* yttrium silver telluride YAgTe2 in P-421m, (001) surface: r²SCAN (remark: on (001), next to Ag, Te and Y) r2SCAN H2* dissociation barrier 1.66 eV, DFT-r2SCAN reaction barrier for H2 dissociation starting from the free molecule and clean surface 1.532 eV, E_ads(dissociated H2, adjacent fragments, r2SCAN) 1.39 eV, r2SCAN transition-state energy for H2 dissociation 1.53 eV
* hafnium gallium carbide HfGa8C7 in R-3m, (10-14) surface: r²SCAN (remark: on (10−14), next to C and Hf) r2SCAN H2* dissociation barrier 0.59 eV, DFT-r2SCAN reaction barrier for H2 dissociation starting from the free molecule and clean surface 0.486 eV, E_ads(dissociated H2, adjacent fragments, r2SCAN) -0.06 eV, r2SCAN transition-state energy for H2 dissociation 0.49 eV
* TaBe3 intermetallic in R-3m, (0001) surface: r²SCAN (remark: on the TaBe2 side of (0001), next to Be and Ta) r2SCAN H2* dissociation barrier 0.13 eV, E_ads(dissociated H2, adjacent fragments, r2SCAN) -1.15 eV, r2SCAN transition-state energy for H2 dissociation -0.33 eV
* Sr2ZnSn3 intermetallic in P63/mmc, (10-14) surface: r²SCAN (remark: on (10−14), next to Sr and Zn) r2SCAN H2* dissociation barrier 0.27 eV, DFT-r2SCAN reaction barrier for H2 dissociation starting from the free molecule and clean surface 0.155 eV, E_ads(dissociated H2, adjacent fragments, r2SCAN) -0.38 eV, r2SCAN transition-state energy for H2 dissociation 0.16 eV
* titanium indium oxide Ti3InO in Cmcm, (130) surface: r²SCAN (remark: on (130), next to Ti) r2SCAN H2* dissociation barrier 0.10 eV, r2SCAN transition-state energy for H2 dissociation -0.50 eV
* Ba2ZnS3 in Pnma, (013) surface: r²SCAN (remark: on (013), next to S and Zn) r2SCAN H2* dissociation barrier 1.12 eV, DFT-r2SCAN reaction barrier for H2 dissociation starting from the free molecule and clean surface 1.036 eV, E_ads(dissociated H2, adjacent fragments, r2SCAN) 0.72 eV, r2SCAN transition-state energy for H2 dissociation 1.04 eV
* Al2GeS in I-42d, (110) surface: r²SCAN (remark: on (110), nearest to Al and Ge) r2SCAN H2* dissociation barrier 0.28 eV, DFT-r2SCAN reaction barrier for H2 dissociation starting from the free molecule and clean surface 0.219 eV, r2SCAN transition-state energy for H2 dissociation 0.22 eV
* Ca3Cu2Al7 intermetallic in R-3m, (0001) surface: r²SCAN (remark: on (0001), next to Al and Ca) r2SCAN H2* dissociation barrier 0.61 eV, DFT-r2SCAN reaction barrier for H2 dissociation starting from the free molecule and clean surface 0.513 eV, E_ads(dissociated H2, adjacent fragments, r2SCAN) -0.39 eV, r2SCAN transition-state energy for H2 dissociation 0.51 eV